substitutional S on Al sites at the Al₃Sc(111)/TiN(111) interface (Ti-terminated TiN), Γ = 1/0.87 atoms/nm², 1:4 interface supercell, twisted by 0°, TiN lattice strained -3.4% and -3.4%; DFT-r2SCAN (remark: not checked against measurements; an idealized interface, with no sites tried inside the TiN; the conductor would break within itself first); energy to move a solute from a substitutional site in bulk Al₃Sc to the Al₃Sc fracture surface (negative if bound): -1.89 eV
Sc substituting for Al at the Al₃Sc(111)/N-terminated WC-type TaN(0001) coincidence interface, TaN strained -1.6% and -1.6% to fit a 1:4 surface-cell match at 0°, antisite density one per 0.87 nm²; DFT-r2SCAN (remark: not checked against measurements; an idealized interface, with no sites tried inside the TaN; the conductor would break within itself first; the fracture surfaces are metastable); antisite segregation energy to the free Al₃Sc fracture surface relative to a substitutional site in bulk Al₃Sc (negative if bound): -0.68 eV
S substituting for Sc at the coincidence interface of Al3Sc(111) with Si-terminated 3C-SiC(111), Γ = 1/1.16 atoms/nm², 4:13 interface supercell, twisted by 13.9°, SiC lattice strained 4.1% and 4.1%; DFT-r2SCAN (remark: not checked against measurements; an idealized interface, with no sites tried inside the SiC; the conductor would break within itself first; includes a transfer of charge that parted faces wouldn't have); E_seg^surf for solute left on SiC after separation (reference: substitutional site in bulk Al₃Sc, negative if bound): -2.27 eV
S incorporated on an interfacial Sc lattice site in a commensurate Al₃Sc(111)/Ru(0001) heterostructure, one impurity atom per 0.87 nm², near-coincidence match of 3:13 surface cells, in-plane rotation 16.1°, misfit accommodated by straining the ruthenium 2.7% and 2.7%; DFT-r2SCAN (remark: not checked against measurements; an idealized interface, with no sites tried inside the Ru; the conductor would break within itself first); energy to move a solute from a substitutional site in bulk Al₃Sc to the Al₃Sc fracture surface (negative if bound): -2.14 eV
Al substituting for Sc at the coincidence interface of Al3Sc(111) with Ti(0001), one antisite atom per 0.87 nm², matched at 1:4 surface cells, rotated by 0°, Ti strained by -1.6% and -1.6%; DFT-r2SCAN (remark: not checked against measurements; an idealized interface, with no sites tried inside the Ti; the conductor would break within itself first); antisite segregation energy to the free Al₃Sc fracture surface relative to a substitutional site in bulk Al₃Sc (negative if bound): -0.88 eV